- tetragonal AuAg₂ in I4/mmm, +1% equibiaxial strain in (001): r²SCAN strain normal to the (001) plane -1.624 %